First-principles data

Compound & Symmetry & System & Theory & Theoretical band gap [eV] & expt. \\
\hline
4H-SnSe2 & P63mc & sheet, 3 layers & LDA & 0.36 & bulk SnSe2 (phase not stated): band gap 1.0 eV (single crystal, indirect) \\
ordered Hf0.5Ti0.5O2 & P2_1/m & - & HSE & 5.20 & Hf0.5Ti0.5O2 (orthorhombic, Pbcn): optical gap 3.42 eV (film, as deposited, indirect allowed transition, XPS Hf:Ti 0.48:0.52, optical absorption) \\
Al3SbAs2 & P3m1 & (11-20) face, film thickness 6.3 Å & HSE06@PBE & 0.75 & - \\
diindium trioxide (In2O3) & Pbcn & - & HSE06@PBE & 2.42 & In2O3 (Ia-3): band gap 2.61 eV \\
zinc-blende cadmium(II) telluride & - & (110) face, film thickness 9.2 Å & PBE+D3 & 1.48 & bulk CdTe (sphalerite, F-43m): band gap 1.5 eV (at Γ) \\
ordered Cd0.5Zn0.5S & - & (11-20)-oriented slab, ca. 8 Å thick, in the ordered crystal's own setting, outermost S sites occupied by Te & GGA-PBEsol & 2.16 & - \\
Zn3SiGe2Cl18 & - & isolated sheet & GGA-PBE & 2.46 & - \\
cubic aluminium arsenide & - & - & HSE06@PBE & 2.14 & band gap 2.15 eV (zincblende, 298 K) \\